First-principles data

LiVSiO<sub>4</sub> (Cmcm) | r²SCAN+U | free path beyond which half of the heat is carried at 300 K by the Boltzmann equation in r2SCAN+U: 49.9 nm | share of the heat-carrying phonons' scattering that is by four-phonon collisions at 300 K by the Boltzmann equation in r2SCAN+U: 5.2 %
MgIn<sub>2</sub>Te<sub>4</sub> (I-4) | DFT-r2SCAN | volume: 36.2 Å³/atom
CrV(P<sub>2</sub>O<sub>7</sub>)<sub>2</sub> (P1) | r²SCAN+U | energy of formation: -2.39 eV/atom
A15 Nb<sub>3</sub>Al | DFT-r2SCAN | redness a* less yellowness b*: -3.1
HgCd<sub>3</sub>Te<sub>4</sub> (P-43m) | DFT-HSE06 | computed least direct gap: 1.12 eV | computed band gap with spin-orbit coupling: 0.82 eV; vs experiment: Cd0.75Hg0.25Te (alloy, F-43m): optical gap = 1.15 eV (film, electrodeposited as x = 0.72, annealed at 300 C with Hg loss, optical absorption), optical gap = 1.03 eV (film, electrodeposited, annealed at 300 C, optical absorption)
In<sub>2</sub>(CN<sub>2</sub>)<sub>3</sub> (R-3c) | DFT-HSE06 | computed least direct gap: 3.39 eV
Zr2NiGa3 (Cm) | DFT-r2SCAN | root-mean-square Fermi velocity: 3.90 10⁵ m/s | plasma frequency along a: 3.27 eV | plasma frequency along b: 2.99 eV | plasma frequency along c: 2.98 eV
n = 2 Ruddlesden–Popper Sr<sub>3</sub>Ti<sub>2</sub>O<sub>7</sub> | DD-RSH-CAM with spin-orbit coupling | computed band gap: 4.62 eV; vs experiment: band gap = 3.2 eV (layered perovskite)
Tm<sub>2</sub>O<sub>2</sub>S(0001) surface (P-3m1) | DFT-r2SCAN | surface energy: 1.17 J/m2
CaTeO<sub>4</sub> (Pbcn) | r²SCANh | net moment: 0.00 μB/atom
CuMg<sub>2</sub>InS<sub>4</sub> (Pmn2<sub>1</sub>) | r²SCAN+rVV10 | volume: 21.8 Å³/atom
NaCrO2 (P63/mmc) | r²SCAN+U | volume: 10.2 Å³/atom